First-principles data

* HgZnCu2La in F222: optB88-vdW (remark: doubtful: it includes the strain energy of another functional's geometry) E_mix (ref. LaCu2Zn2 and LaCu2Hg2, both I4/mmm) 8.004 meV per atom